DFT results

We ran r²SCAN+rVV10 on monoclinic HfO₂ (P21/c) with uncompensated O vacancies on 1.56% of O sites (lattice-matched to the (001) plane of the polar phase at -2% biaxial strain, in its own lowest-energy orientation, Hf₃₂O₆₃ supercell) (remark: not checked against measurements) and found that its energy relative to the polar orthorhombic Pca2_1 film is -30.7 meV per formula unit.

When the band of the N-C stretch of CH2 bonded to C and N (mixed with the N-C stretch of CH3 bonded to N; skeletal bend at Hf bonded to two N and two O; 2 modes per cell) at the reacting site after the step O-H* + O-Hf(NEtMe)3* → (O)2Hf(NEtMe)2* + HNEtMe (earlier: Hf(NEtMe)4 binds at O-H and loses NEtMe as HNEtMe) on a-SiO₂ (4.1 OH/nm²) (cell area 1.5 nm²) is calculated with r²SCAN+rVV10 (remark: not checked against measurements; one small patch, and a learned potential made the glass; the product may have lower forms), the infrared intensity I_⊥ (per cell, field perpendicular to the surface plane) is 8.6 km/mol.

When a tin–hydrogen defect pair (Sn_Ge–Hᵢ) in diamond-cubic germanium (Fd3̄m, no. 227) (at the measured lattice, charge -1, atom: Ge with 1 H at 1.66 Å, 3 Ge at 2.43 Å and 1 Sn at 2.81 Å, 1.7 Å from the defect) is calculated with DFT-r2SCAN, the ground-state partial charge on germanium from Bader analysis is 0.23 e and the Bader charge difference Δq of Ge (defective minus pristine crystal) is 0.23 e.

When hydrolysis of Si(OSiH₃)F₂–OSiH₃ (a cluster mimicking SiO₂) at the Si–O bond promoted by H₂SO₄(aq) (reactants plus 3 explicit H2O, preformed etchant complex conc. 1 M, associative mechanism) is calculated with ωB97M-V/SMD//B3LYP-D4 (remark: this method missed its lab check; the change with temperature is unreliable), the largest free energy barrier at 80 °C measured from the reactants or any preceding minimum is 70.5 kJ/mol, the lg(k/s⁻¹) per bond from Eyring theory at 80 °C and c(preassociated etchant) = 1 mol/L is 2.4, the largest free energy barrier at 160 °C measured from the reactants or any preceding minimum is 87.3 kJ/mol and the lg(k/s⁻¹) per bond from Eyring theory at 160 °C and c(preassociated etchant) = 1 mol/L is 2.4.

When an interstitial O₂ in amorphous InGaZnO_x (In:Ga:Zn = 1:3:6) (void-edge site that at charge 0 holds triplet O₂ bound end-on to Zn, O–Zn = 2.32 Å, distal O not bonded to a metal) is calculated with DFT-HSE06 (remark: a learned potential made the glass; not checked against measurements, and a related check on crystals missed; one site in one model), the (0/-) CTL below the CBM is 1.17 eV.

We ran rev-vdW-DF2 on cyclo[CH₂CH₂CH₂CH₂CH] adsorbate on the Si-terminated (101̄2) surface of TaSi₂ and found that its net QTAIM charge on the adsorbate is -0.66 e, its adsorption-induced work function shift Δφ for a surface area of 1.53 nm² per adsorbate is -0.50 eV and its highest harmonic vibrational frequency of the adsorbate is 3001 cm^-1.

When gaseous Nb(O)H2⁻ (triplet, anion of: dihydridooxoniobium) is calculated with r²SCAN-D4//ωB97X-D3(BJ) (remark: the singlet is spin-contaminated, so the true gap is probably about twice this), the triplet-to-singlet electronic energy change is 0.10 eV.

We ran ωB97M-V//ωB97X-D3(BJ) on the gas-phase dissociation Si(NH2)(NMe2)2⁺ → Si(NMe2)2⁺ + NH2 (remark: not checked against measurements) and found that its E_diss at 0 K is 5.06 eV.